| formula | symmetry | case | method | result |
|---|---|---|---|---|
| BaGa2GeSe6 | P42_12 | without spin polarization | DFT (r2SCAN) | volume 30.5 Å³ per atom |
| LaFe2Co11 | P4/mbm | - | DFT (r2SCAN) | density 8.31 g/cm³; energy above competing phases 48 meV/atom; cohesive energy 4.69 eV/atom; states at Fermi level 0.93 per eV per atom |
| FeMoO3 | R3c | - | r2SCAN+U | bulk modulus 202 GPa |
| Be2SbO3F | R3 | (0001) face | r2SCAN+rVV10 | surface energy 0.51 J/m² |
| W2O3 | R-3c | (0001) face | DFT (r2SCAN) | surface energy 2.91 J/m² |
| MgAu | I4_1/amd | - | the RPA on two polymorphs (on r2SCAN's orbitals) | energy above the other structure by the RPA 57 meV per atom |
| MnMo2O4 | Fd-3m | - | r2SCAN+U | volume 12.5 Å³ per atom |
| Cu3WO5 | Pmmm | - | r2SCAN+U | volume 12.4 Å³ per atom |
| K2NaCr3H12 | C2/c | - | DFT (r2SCAN) | shear modulus 23 GPa; Young's modulus 55 GPa |
| Sr2N2S | P4_2/mmc | - | hybrid DFT (HSE06) | calculated band gap 1.97 eV |
| MgRh2Sb2 | P3m1 | no spin | r2SCAN+rVV10 | energy of formation -0.51 eV per atom |
| Ti3Nb2Mn6Sn | P-3m1 | - | DFT (r2SCAN) | bulk modulus 103 GPa |